Computed values

At the PBE+D3(BJ) level, a 2D sheet of rhombohedral Bi2SSeTe (R3m) (1 layer thick) shows a mean NN distance of 2.940 Å, a thickness between the outermost atoms of 6.960 Å and a cell length a of 4.151 Å. According to PET-OMat-S (machine-learned potential), trigonal Hf3ZrMn8 intermetallic (P3m1) has a modulus of rigidity (Hill average) of 39.91 GPa, a polycrystalline Young's modulus (Hill) of 110.1 GPa, a highest Γ-point phonon frequency of the simulation cell of 295.8 1/cm, an energy relative to the composition-weighted average of ZrMn2 and HfMn2 in their P63/mmc forms of 0.655 meV per atom, a Poisson's ratio (Voigt–Reuss–Hill average) of 0.379 and an aggregate compressional wave velocity VP of 4.428 km/s. At the r²SCAN level, cubic indium gallium antimonide (InGa3Sb4) (P-43m) shows a cell length a of 6.242 Å, a ρ of 5.538 g/cm^3, a mean NN distance of 2.689 Å and a mean In–neighbor distance (4 nearest neighbors) of 2.791 Å. At the GGA-PBE level, a (100) film of VO2 (about 9 Å thick, with S for the outermost O) shows a mean NN distance of 1.918 Å, a thickness between the outermost atoms of 9.926 Å and a substituent–host NN distance in the slab of 2.263 Å. At the GGA-PBE level, a silicon atom occupying a gallium lattice site (Si_Ga) (site 2 of 3) in orthorhombic Ga3AsSb2 (Cmc21) (dopant: Si, 8.33%) shows a theoretical occupied-unoccupied gap of 0.000 eV. According to GFN1-xTB (tight binding), rhombohedral Ge5Si (R3) has a theoretical occupied-unoccupied gap of 0.109 eV. At the r²SCAN level, tetragonal zirconium tin oxide (ZrSnO4) (I41/a) shows an E_f of -2.7 eV per atom. According to GGA-PBEsol, neutral germanium on the tellurium site (Ge_Te) in monoclinic Ge2STe (Pm) (32-atom simulation cell) has a mean outward displacement of first-shell atoms from the defect site of -0.171 Å and a maximum displacement of a host atom from its unrelaxed position of 0.231 Å. According to DFT-LDA, Ru substituting for Fe (next to 4 Co, 4 Fe and 4 Ni) in Fe6Co3PdNi2 (Cmmm) (16.7% Ru) has an average DOS within approximately ±0.4 eV of the Fermi level of 1.207 states/eV per atom, a DOS spin polarization near EF of -2.74 %, a cell spin magnetic moment of 16.55 μB and a maximum site-projected spin moment of 2.522 μB. According to GGA-PBE, a (1 1 0) slab of cubic SiSn (F-43m) (H-terminated 4.3 Å slab) has an ionization potential (IP) of 5.0 eV. According to r²SCAN, a neutral In vacancy in YSc2InN4 (R-3m) (32-atom cell) (remark: doubtful) has a cell spin magnetic moment of 0.983 μB. According to HSE, a thin (100)-oriented layer of LaZnSbO (ca. 8 Å thick, in the ordered crystal's own setting) has an ionization potential (IP) of 3.3 eV. According to PET-OMat-S+D3(BJ) (machine-learned potential), a neutral Pt-on-Y antisite in YPtBi (F-43m) (24-atom cell, from the pure elements) has a defect formation enthalpy ΔHf of 4.4 eV. At the GGA-PBE level, monoclinic lithium scandium telluride (LiScTe4) (P21/c) (remark: doubtful: it includes the strain energy of another functional's geometry) shows an E_f of -0.7 eV per atom. At the PBE+D3(BJ)+SOC level, monoclinic CsRbTeSe4 (Cm) (remark: doubtful) shows an orientationally averaged effective hole mass (harmonic average) of 0.597 m_0. According to GGA-PBE, a (1 0 0) slab of tetragonal strontium ruthenium arsenide (SrRu2As2) (I4/mmm) (8.3 Å slab) has an average DOS within approximately ±0.2 eV of the Fermi level of 0.825 states/eV per atom. According to GGA-PBEsol, an iron atom occupying a platinum lattice site (Fe_Pt) in tetragonal PtNiCu6 intermetallic (P4/mmm) (1-in-4 replacement) has an average DOS within approximately ±0.4 eV of the Fermi level of 0.621 states/eV per atom, a DOS spin polarization near EF of -20.89 %, a cell spin magnetic moment of 3.287 μB and a maximum site-projected spin moment of 2.829 μB. At the GGA-PBE level, a (0 0 1) slab of delta-hafnium mononitride (18.2 Å slab) shows a γ_surf of 1.4 J/m². At the PBE+D3(BJ) level, a 2D sheet of brucite-type H2CdO2 (3-layer-thick film) shows an energy of cleavage of 0.5 J/m². According to GGA-PBE, a (0 0 1) slab of monoclinic rhodium monosilicide (P21/c) (7.7 Å slab) has a γ_surf of 1.5 J/m². According to GGA-PBEsol, a (0 1 0) slab of orthorhombic AgInSn intermetallic (Amm2) (3.5 Å slab) has a γ_surf of 0.6 J/m². According to GGA-PBE, tetragonal strontium hafnium zirconium oxide (Sr2HfZrO6) (I4/m) has a highest Γ-point phonon frequency of the simulation cell of 787.4 1/cm. At the HSE06@PBE level, a strontium atom occupying a barium lattice site (Sr_Ba) in orthorhombic barium lead zirconium oxide (BaPbZr2O6) (Pmm2) (1-in-4 replacement) shows a theoretical largest energy gap near the Fermi level of 4.807 eV and a theoretical occupied-unoccupied gap of 4.807 eV. According to r²SCAN, a phosphorus atom occupying a sulfur lattice site (P_S) (site 1 of 5) in trigonal Nb2W2S5Se3 (P3m1) (1-in-15 replacement) (remark: doubtful: it includes the strain energy of another functional's geometry) has a ΔE_sub of 2.0 eV.